## ZrNb3Fe8 in P-4m2, element: Fe, hole: whole
r²SCAN, with a whole hole results
absorption cross-section at the first Fe K-edge peak with a full core hole: 0.0318 Mb